We ran r²SCAN on an O atom (bonded to 3 In and 1 Ga; 2.94 Å from the defect) at interstitial H (charge -1; as a hydroxyl; nearest metals In at 2.6 Å, In at 2.8 Å, In at 2.9 Å, Ga at 3.0 Å and In at 3.1 Å) in In-Ga-Zn oxide (amorphous, 2:2:1 metal atomic ratio) (remark: not checked against measurements; a learned potential made the glass; the structure isn't a minimum in HSE06; metals trap two of the electrons, and in HSE06 such forms are almost never as stable as charge +1; includes a lasting rearrangement of the glass; without the cell's charged background, about 0.2 eV higher per unit of positive charge; with the core hole its sign may differ) and found that its initial-state O 1s binding-energy shift (relative to its element's mean in the defect-free film) is 0.53 eV and its initial-state O 1s binding-energy shift (relative to the same atom without the defect) is 0.25 eV.
We ran RPA+rSE@PBEsol//r2SCAN+rVV10 on SiCl4 on H-terminated Si0.5Ge0.5(100)-(2×1), with one H per dimer atom (non-dissociative adsorption, θ = 0.82 nm⁻²) (remark: not checked against measurements; one random arrangement of the alloy) and found that its adsorption energy (negative if bound) is -0.35 eV.
When the CH3F adsorbate on the Al/Ni-terminated NiAl(110) facet is calculated with optB88-vdW//rev-vdW-DF2 (remark: the same calculation in rev-vdW-DF2 missed its lab check on binding energies), the harmonic free energy of adsorption at 10 Pa (200 °C) is 0.73 eV, the harmonic free energy of adsorption at 10 Pa (300 °C) is 0.92 eV and the harmonic free energy of adsorption at 10 Pa (400 °C) is 1.12 eV.
We ran PBE0-D3(BJ)//ωB97X-D3(BJ) on the removal of one hydrogen atom from an isolated NbH5 molecule to leave NbH4 (remark: not checked against measurements) and found that its bond dissociation energy at 0 K is 2.27 eV.
When an N atom (bonded to 2 C and Si, and to Mg of the surface) of intact adsorbed SiMe3(NMe2) on pristine MgO(100) (adsorption density 0.71 nm⁻²) is calculated with r2SCAN+rVV10, the bond length N-C is 1.47 Å, the bond length N-Si is 1.78 Å, the bond length N-Mg (to the surface) is 2.46 Å and the height above the adsorbate-free surface's top heavy atom is 2.6 Å.
We ran r²SCAN on a Zn atom (bonded to 4 O at 1.94 to 2.03 Å) in In-Ga-Zn oxide (amorphous, 1:3:6 metal atomic ratio) (quenched sample no. 3, free of defects) (remark: such values missed their lab check; a learned potential made the glass) and found that its quadrupole coupling C_Q of ⁶⁷Zn is 14.3 MHz and its field-gradient asymmetry η is 0.75.
When benzaldehyde adsorbed on bare Ru(0001) (non-dissociative adsorption, θ = 0.99 nm⁻²) is calculated with r2SCAN+rVV10 (remark: this method missed its lab check), the adsorption energy (negative if bound) is -3.84 eV.
We ran r²SCAN on a Ga atom (bonded to 5 O; 3.74 Å from the defect) at an O vacancy holding one H (charge -1; as H on metal; the missing O was bonded to 3 In and 1 Ga; nearest metals Ga at 1.7 Å, In at 1.8 Å, In at 2.5 Å, Ga at 3.6 Å and Ga at 3.7 Å) in amorphous oxide of In and Ga in the atomic ratio 1:1 (remark: not checked against measurements; a learned potential made the glass; metals trap two of the electrons, and in HSE06 such forms are almost never as stable as charge +1; without the cell's charged background, about 0.2 eV higher per unit of positive charge; with the core hole its sign may differ) and found that its initial-state Ga 1s binding-energy shift (relative to its element's mean in the defect-free film) is -0.13 eV and its initial-state Ga 1s binding-energy shift (relative to the same atom without the defect) is 0.14 eV.
We ran ωB97X-D3(BJ) on gaseous PMe2(NHMe)⁺ (doublet, cation of: dimethyl(methylamino)phosphine) and found that its P-C distance (center to ligand) is 1.796 Å, its P-N distance is 1.638 Å, its C-P-C angle is 111 degrees, its smallest C-P-N angle is 108 degrees and its largest C-P-N angle is 110 degrees.
We ran B2GP-PLYP-D3(BJ)//ωB97X-D3(BJ) on the gas-phase dissociation GeH2Br → GeH2 + Br (remark: not checked against measurements) and found that its bond dissociation energy at 0 K is 2.49 eV.
When the reaction Si-H + H2 → Si-H + H2 of one molecule with one Si-H bond in a-Si:H with C_H = 10 at.% (simulation cell: H12Si108) (at one 1.49 Å bond picked as typical, with the attacked Si bonded to 1 H and 3 Si, and the leaving H to 1 Si) is calculated with PBE0-D3(BJ) on r2SCAN+rVV10 geometries (remark: not checked against measurements; a learned potential made the glass; some cells of the glass have a lower form), the energy of the molecule beside the bond before it reacts (relative to the free gas and the empty glass) is 0.09 eV.
We ran ωB97M-V//r2SCAN+rVV10 on the reaction O-H* + TaCl5 → O-TaCl4* + HCl on non-crystalline SiO2 with 4.1 surface OH groups per square nanometer (slab cell with a surface area of 1.45 nm²) (remark: r2SCAN+rVV10 missed its lab check on barriers; a lower path may exist; one patch of a glass that a learned potential made; the saddle may be that of another motion; the slab has a lower form) and found that its activation barrier (from the adsorbed state) is 0.75 eV and its transition-state energy (relative to the separated reactants) is -0.50 eV.